Calculated properties

[rev-vdW-DF2] elementary step SiH2I2* → SiHI2* + H* on CoSi2(111) (Si termination) with N,N'-diisopropylacetamidinate pre-adsorbed at 1.3 per nm², 1.49 nm² cell, iPr-amd: N,N'-diisopropylacetamidinate (remark: not checked against measurements): reaction energy with each species adsorbed separately = -0.92 eV
[r2SCAN+rVV10] a-AlOF, ligand transfer F* + Ga(CH3)3 → CH3* + GaF(CH3)2, which hands CH3 to a top Al atom (originally bonded to 4 F and 2 O), in-plane supercell area: 1.39 nm2 (remark: not checked against measurements; one site of one small amorphous model; the ligand ends on another atom; the starting site has a lower form): reaction energy ΔE = E(separated products) − E(separated reactants) = 0.92 eV, E_des(product) = 1.16 eV
[optB88-vdW//rev-vdW-DF2] the reaction Cu(dmap)2* → Cu(dmap)* + dmap* on Al/Cu-terminated η2-CuAl(001) (axes b < c < a), dmap: 1-dimethylamino-2-propoxide (remark: this method puts whole depositions too far uphill): reaction energy with each species adsorbed separately = -0.68 eV
[rev-vdW-DF2] cleavage of surface-bound AlCl into adsorbed Al and Cl atoms on the Al-terminated (100) facet of NiAl (remark: this method puts whole depositions too far uphill): reaction energy with each species adsorbed separately = -0.31 eV
[rev-vdW-DF2] reaction HfCp2Cl2* + H* → HfCpCl2* + CpH* on Si-terminated HfSi(210) (axes b < c < a) (remark: this method puts whole depositions too far uphill): reaction energy with each species adsorbed separately = -0.21 eV
[RPBE//rev-vdW-DF2] SiH2I2* → SiH2I* + I* on the Ni-terminated δ-Ni2Si(100) surface (b < a < c setting) with 13.4 Si/nm² preadsorbed, periodic surface cell of 1.05 square nanometres (remark: not checked against measurements; the surface itself rearranges): reaction energy with each species adsorbed separately = -1.53 eV
[optB88-vdW//rev-vdW-DF2] Al(CH2CHCH2)I(ads) → AlI(ads) + CH2CHCH2(ads) on Ni2Al3(10-11) with Al termination (remark: this method puts whole depositions too far uphill): reaction energy with each species adsorbed separately = -0.31 eV
[RPBE//rev-vdW-DF2] the reaction CH3CH2CH3* → CH3CH2CH2* + H* on Al-terminated D023-ZrAl3(110) (remark: not checked against measurements): reaction energy with each species adsorbed separately = 0.41 eV
[optB88-vdW//rev-vdW-DF2] dissociation of adsorbed HCHO into adsorbed CH2 and O on the Ir(111) surface precovered with 1.9 MeCp ligands per nm², periodic surface cell of 1.61 square nanometres (remark: not checked against measurements; an adsorbed state may be short-lived): reaction energy with each species adsorbed separately = -0.14 eV
[r2SCAN+rVV10] borophosphosilicate glass (BPSG) with 3 B and 2 P atoms per 14 Si atoms (Si28B6P4O75 cell), reaction Si-O + HBr → Si-Br + H-O of one molecule with one Si-O bond, one representative site, d(Si–O) = 1.62 Å, ∠Si–O–Si = 142°, attacked Si bound to 4 O, leaving O to 2 Si (remark: this method missed its lab check on reaction energies; the glass is a bond-switching model; the attacked bond doesn't fully break): energy of reaction from the separated gas molecule and glass, negative when energetically favored = 1.35 eV
[r2SCAN+rVV10//rev-vdW-DF2] SiCl3OCH3(ads) → SiCl2OCH3(ads) + Cl(ads) on clean Si-terminated ZrSi2(021), axes c < a < b (remark: not checked against measurements; an adsorbed state has a lower form, perhaps behind a barrier): reaction energy with each species adsorbed separately = -1.98 eV
[rev-vdW-DF2] reaction Al(CH3)3* → Al(CH3)2* + CH3* on Al-terminated RuAl(100) precovered with 2.5 (EtCp) per nm², periodic surface cell of 1.61 square nanometres (remark: this method puts whole depositions too far uphill; the layer rearranges into a higher form than its reference, and a lower one may exist; an adsorbed state may be short-lived; the search may have missed a lower arrangement of the layer): reaction energy with each species adsorbed separately = 0.50 eV
[RPBE//rev-vdW-DF2] splitting of surface-bound Si2H6 into 2 surface-bound SiH3 fragments on molybdenum(321) with a pre-existing chlorine coverage of 7.2 atoms per nm², periodic surface cell of 1.11 square nanometres (remark: not checked against measurements; the layer rearranges into a higher form than its reference, and a lower one may exist; an adsorbed state may be short-lived; it may split as it lands): reaction energy with each species adsorbed separately = -2.76 eV
[optB88-vdW//rev-vdW-DF2] the reaction AlCl* + H* → Al* + HCl* on Al/Cu-terminated θ-CuAl2(101) (remark: this method puts whole depositions too far uphill): reaction energy with each species adsorbed separately = 1.57 eV
[r2SCAN on r2SCAN+rVV10 geometries] GeS2 (amorphous), reaction Ge-S + HCl → Ge-Cl + H-S of one molecule with one Ge-S bond, for one 2.15 Å Ge–S bond chosen for its low-energy transition state, attacked Ge coordinated by 3 S, leaving S by 2 Ge, Ge–S–Ge angle 105° (remark: the same calculation in r2SCAN+rVV10 missed its lab check on reaction energies; a learned potential made the glass; other bonds change too; the molecule splits at another bond first; includes a settling of the glass itself): energy of reaction from the separated gas molecule and glass, negative when energetically favored = -0.98 eV
[r2SCAN+rVV10//rev-vdW-DF2] H2* → 2 H* on Al-terminated Al3Ti(110) at 17.1 Al nm⁻² precoverage, periodic surface cell of 1.4 square nanometres (remark: not checked against measurements): reaction energy with each species adsorbed separately = -0.02 eV